crystal; symmetry; method; result
NbV5Cr6; Immm; r²SCAN; site moments (Nb) -0.32 μB
Ta4Co2N; Fd-3m; r²SCAN; site moments (Co) 1.34 μB
YCo5P3; Cmcm; r²SCAN; site moments (Y) -0.06 μB
Tl3PbPu2S6; C2/m; r2SCAN+rVV10; site moments (Pu) 4.39 μB
Mn3Bi2Se2; C2/m; r²SCAN; site moments (Se) -0.11 μB
Pd3Pt2Au2; P-1; r²SCAN; "site moments (Pt) 0.24 μB; site moments (Au) 0.03 μB"
K2Eu(CO3)2; R-3m; r²SCAN; site moments (Eu) 6.73 μB
VO2Te; C2/m; r2SCAN+U+rVV10; "site moments (V) 0.92 μB; site moments (O) -0.05 μB"
Fe5Ni4Cu; P-1; r²SCAN; site moments (Cu) 0.08 μB
NaCo2F6; C2/m; r2SCAN+U; site moments (Co) 2.92 μB
MgHf2Al3; P63/mmc; r²SCAN; site moments (Hf) 0.20 μB
Pu(BF4)3; P63/m; r2SCAN+U; site moments (Pu) 4.53 μB
NiMn3O8; R-3m; r2SCAN+U+rVV10; "site moments (Ni) 0.23 μB; site moments (Mn) 2.68 μB"
CuZn2F6; P21/c; r²SCAN; site moments (Cu) 0.77 μB
LaFe9Al4; I4/mcm; r²SCAN; "site moments (La) -0.33 μB; site moments (Al) -0.14 μB"
FeCoPt2; Cmmm; r²SCAN; "site moments (Fe) 3.35 μB; site moments (Co) 2.20 μB; site moments (Pt) 0.41 μB"
Cs3Rb2NpF9; P-3m1; r2SCAN+U; site moments (Np) 2.57 μB
Y2CrMnSi2C; Cm; r²SCAN; "site moments (Cr) -1.85 μB; site moments (Mn) 2.51 μB"
Ti2PdCuGa2; P-6m2; r²SCAN; "site moments (Ti) 0.65 μB; site moments (Pd) 0.05 μB; site moments (Cu) 0.06 μB"
Fe4CoAl; P4/mmm; r²SCAN; "site moments (Co) 1.95 μB; site moments (Al) -0.11 μB"
KCeNpS4; Imma; r2SCAN+rVV10; "site moments (Ce) 0.88 μB; site moments (Np) 3.04 μB"
spinel Ni3O4; -; r2SCAN+U; site moments (O) 0.20 μB
CsV(SO4)2; P-3; r2SCAN+U; site moments (V) 1.58 μB
LaFe2Al; R3m; r²SCAN; "site moments (La) -0.23 μB; site moments (Al) -0.08 μB"